| Formula | Space group | System | Method | Result |
|---|---|---|---|---|
| ZrTa4Nb3N8 | P3m1, trigonal | S_N center (site 6 of 8), dopant: S, 3.12% | PBEsol | density of states within about 0.4 eV of the Fermi level 0.239 states/eV per atom |
| D019 MoCo3 | - | Al_Mo center, dopant: Al, 25% | r²SCAN | density of states within about 0.4 eV of the Fermi level 0.874 states/eV per atom; spin polarisation near the Fermi level -36.80 %; net spin moment of the cell 7.119 μB; largest spin moment on one atom 0.911 μB |
| Hf7C2N5 | I4/mmm, tetragonal | Mo_Hf center (site 3 of 4), dopant: Mo, 14.3% | r2SCAN-L | density of states within about 0.4 eV of the Fermi level 0.321 states/eV per atom |
| Fe3Al | Fm-3m | Zr substituting for Al, 1 in 8 | r²SCAN | density of states within about 0.4 eV of the Fermi level 0.714 states/eV per atom; spin polarisation near the Fermi level -49.45 %; net spin moment of the cell 59.26 μB; largest spin moment on one atom 2.734 μB |
| FeCo2PtNi4 | P4/mmm, tetragonal | - | r²SCAN | density of states within about 0.4 eV of the Fermi level 0.725 states/eV per atom; spin polarisation near the Fermi level -63.02 %; largest spin moment on one atom 3.150 μB |
| BaCaSrFeO6 | I-4, tetragonal | - | r²SCAN | density of states within about 0.4 eV of the Fermi level 0.408 states/eV per atom; spin polarisation near the Fermi level -71.86 %; largest spin moment on one atom 2.473 μB |
| Zr6Bi2As | P31m, trigonal | P_Bi center, substituted fraction x = 1/6 | r2SCAN+D3(BJ)+SOC | density of states within about 0.4 eV of the Fermi level 0.712 states/eV per atom |
| C15 TaCr2 | - | Sn_Ta center, substituted fraction x = 1/8 | MS-PBEl | density of states within about 0.4 eV of the Fermi level 0.816 states/eV per atom |
| Sn2Ge5 | P1 | neutral Ge-on-Sn antisite (site 2 of 4), 28-atom cell | r²SCAN | density of states within about 0.4 eV of the Fermi level 0.045 states/eV per atom |
| Pd3Ni | C2/m, monoclinic | Pt_Pd center (site 1 of 3), substituted fraction x = 1/24 | PBEsol | density of states within about 0.4 eV of the Fermi level 1.546 states/eV per atom; spin polarisation near the Fermi level -39.55 %; net spin moment of the cell 13.29 μB; largest spin moment on one atom 0.853 μB |
| ordered InP0.5Sb0.5 | P-1, triclinic | As_P center (6-fold site), substituted fraction x = 1/9 | OFR2 | density of states within about 0.4 eV of the Fermi level 0.318 states/eV per atom |
| Ni2AuSn4 | R-3m | neutral Ni interstitial, 28-atom cell | vdW-DF3-opt2 | density of states within about 0.4 eV of the Fermi level 0.387 states/eV per atom |
| Rh3Co7 | Cm, monoclinic | - | BEEF-vdW | density of states within about 0.4 eV of the Fermi level 1.122 states/eV per atom; spin polarisation near the Fermi level -33.27 %; largest spin moment on one atom 1.830 μB |
| YPd6Sb4 | P-6m2, hexagonal | - | GAM | density of states within about 0.4 eV of the Fermi level 0.469 states/eV per atom |
| Ba2AuGa3Ge4 | P-4m2, tetragonal | Au_Ga^0 center (5-fold site), 40-atom host supercell | rev-vdW-DF2 | density of states within about 0.4 eV of the Fermi level 0.338 states/eV per atom |
| TaPd2 | Immm, orthorhombic | Bi_Ta center, substituted fraction x = 1/9 | optB88-vdW | density of states within about 0.4 eV of the Fermi level 0.623 states/eV per atom |